Calculated properties

Crystal; Space group; Case; Theory; Remark; Maximum zone-center phonon frequency (no LO-TO splitting) [cm^-1]
monoclinic BaCaCs2Se4Zn; Cm, no. 8; +3% isotropic strain within the (010) plane; DFT (PBEsol); without LO-TO splitting; 252
tetragonal gold copper tin antimonide (Au2Cu2SnSb); I4mm, no. 107; -; hybrid DFT (HSE06); without LO-TO splitting; 174
tetragonal ClF4NO; I4cm, no. 108; -; r²SCAN+D3(BJ); without LO-TO splitting; 2281
InAlAsSb; P-4m2; -; DFT (r2SCAN); without LO-TO splitting; 344
tetragonal gallium aluminum nitride (GaAl2N3); P4/nmm, no. 129; P = 5 GPa; DFT (PBEsol); without LO-TO splitting; 812
hexagonal intermetallic CrCo2; P6_3/mmc, no. 194; -; DFT (PBEsol); without LO-TO splitting; 345
CuAgGa2S2Se2; P1; -; MACE-MPA-0 (machine-learned potential); without LO-TO splitting; 302
LaOI; P4/nmm; -; rev-vdW-DF2; without LO-TO splitting; 449